Simulation summary

When Tc incorporated on the Ga sublattice in monoclinic InGaZnO4 [No. 10] (Ga and Zn ordered in rows, charge +2, spin 1, about Cs symmetry, nucleus: In with 6 O at 2.15 to 2.31 Å, 3.67 Å from the atom with the most spin) is calculated with PBEsol on HSE06 geometries, the quadrupolar coupling constant CQ of ¹¹⁵In is 211 MHz and the net unpaired spin inside the atomic Voronoi polyhedron is 0.006 electrons.